Simulation summary

GGA-PBE predicts that Co2InGe (space group Fm-3m) has a formation energy per atom of 0.11 eV per atom.

GGA-PBEsol gives AgCuSe (space group Cmcm) a formation energy per atom of -0.01 eV per atom.